Simulation summary

MgO in Fm-3m, Na on Mg's site next to a vacancy of Mg, charge +1, spin 2, about C2v symmetry, nucleus: Mg with 6 O at 2.00 to 2.23 Å, 4.7 Å from the atom with the most spin, mean of 2 alike by r²SCAN on HSE06 geometries -> e²qQ/h for ²⁵Mg 3.43 MHz, Voronoi atomic spin population ρ 0.004 electrons